* bare α-Al2O3(0001), band of the symmetric Mo-F stretch of F bonded to Mo (mixed with the Al-O stretch of O bonded to three Al and Mo; one mode per cell) at the reacting site after the step MoF6 → MoF5* + F*, 1.4 nm² cell: r2SCAN+rVV10 (remark: the product may have lower forms) mean bond length ⟨r⟩ of the stretching bonds 1.844 Å, interatomic force constant along the bond axis, from the Cartesian Hessian 22.9 eV/Å²
* SiH2Cl adsorbed on Ru/Si-terminated CsCl-type RuSi(110) precovered with 6.2 CO per nm², surface cell area 0.97 nm²: rev-vdW-DF2 (remark: this method missed its lab check on clean surfaces) E_f [SiH4(g)/HCl(g)/H2(g) reference] -1.92 eV, E_ads − E_ads(clean surface), positive if weaker 0.31 eV
* reaction Ir(Me-amd)(CO)2* → Ir(CO)2* + Me-amd* on Ir(111) precovered with 7.4 O per nm², 1.61 nm² cell, Me-amd: N,N'-dimethylacetamidinate: rev-vdW-DF2 (remark: this method missed its lab check on clean surfaces' barriers; DFT didn't follow the whole path; it binds differently on the clean surface) change in transition-state energy from the clean surface, with both energies relative to the gas 1.77 eV
* Si/1H-WSe2 (one Si atom, pristine free-standing monolayer): HSE06-D3(BJ) on r2SCAN+rVV10 geometries (remark: r2SCAN+rVV10 missed the one such barrier measured; bonds of the sheet break open; new bonds form within the sheet; a trap on the path costs more to leave; the atom probably desorbs more easily than it passes; assumes that the spin changes freely; partly strain, at r2SCAN+rVV10's lattice constant) activation barrier for migration from the landing site through the 2D layer 1.18 eV
* monoclinic HfO2 in No. 14, pair made of the copper interstitial and a silicon-for-hafnium substitution (Cu_i–Si_Hf), charge 0, spin 1/2, about C1 symmetry, nucleus: O with 3 Hf at 2.04 to 2.21 Å and 1 Cu at 2.22 Å, 2.22 Å from the atom with the most spin: r2SCAN on HSE06 geometries e²qQ/h for ¹⁷O -0.59 MHz, N↑ − N↓ in the atom's Voronoi cell 0.031 electrons
* surface reaction Si3H8* → SiH3SiH2SiH2* + H* over IrSi(011), Si-terminated, axes b < a < c, with a preadsorbed F density of 5.1 per nm², surface cell area 1.57 nm²: r2SCAN+rVV10//rev-vdW-DF2 (remark: the same calculation in rev-vdW-DF2 missed its lab check on clean surfaces' barriers) reverse activation barrier from the separately adsorbed products 1.93 eV
* adsorbate-free CaO(100), reaction Ca* + 2 HCl(g) + 2 NH3(g) → Ca vacancy holding 2 H + CaCl2(NH3)2(g) at a top Ca atom (originally bonded to 5 O), 1.37 nm² surface cell: r2SCAN+rVV10 (remark: not checked against measurements) net reaction energy per atom removed -1.93 eV
* a free-standing (110) film of 6 cation layers cut from rutile (P42/mnm) GeO2, 2×1 cell, bare, doped with 2 Sc for Ge and 1 O vacancy per 36 Å² cell, dopants in the second cation layer: r2SCAN+rVV10 (remark: not checked against measurements) solution energy (taking up bixbyite Sc2O3 and giving off rutile GeO2) 1.347 eV per Sc, Δ(E_vac,near − E_vac,far) on doping (faces near to and far from the dopants) -2.15 eV
* bare Mo(110) surface, C atom (bonded to 3 F, and to Mo of the surface) of intact adsorbed CF3, coverage 0.89 × 10¹⁴ cm⁻²: PBEsol ΔSCF on r2SCAN+rVV10 geometries (remark: not checked against measurements) XPS chemical shift of C 1s vs. C bonded to 4 H in CH4(g) (adsorbate-free surface work function added) 3.56 eV
* HfZrO4 in Pc, C on O's site next to Y on Hf's site, polar orthorhombic phase, Hf and Zr in alternate (001) planes, charge +1, on the O site with 2 Zr at 2.04 to 2.16 Å and 1 Hf at 2.13 Å, atom: C with 2 O at 1.51 Å and 2 Zr at 2.12 to 2.24 Å, part of the defect: PBEsol ΔSCF on r2SCAN geometries (remark: such values missed their lab check) C 1s core-level binding energy shift relative to substitutional C on the O site in charge state -2 4.89 eV
* F-43m AlP host with sulfur incorporated at 3.12% of the phosphorus lattice positions (7.6×10²⁰ cm⁻³), periodic dopants in charge state q = 0, undoped lattice parameters from r2SCAN, w/o SOC: TASK on r2SCAN geometries (remark: not checked against measurements) E_F relative to the CB edge (undoped host, rigid bands, equal number of added electrons) 0.370 eV, rigid-band DOS at E_F of the host at the same n-type carrier concentration 3.5e+21 per eV per cm³
* the C11b MoSi2(110) / 4 atomic planes of bcc W(110) / C11b MoSi2(110) junction, listed from the bottom up, matched at 4:10:4 surface cells, strained by up to 0.7%, each crystal's close-packed rows turned from the last one's by 4° then 4°: r2SCAN (remark: an idealized interface) net QTAIM charge per unit area of the lower MoSi2 -1.4 e/nm², tungsten net Bader charge per unit area 2.9 e/nm², net charge per unit area of the upper MoSi2 from Bader analysis -1.4 e/nm²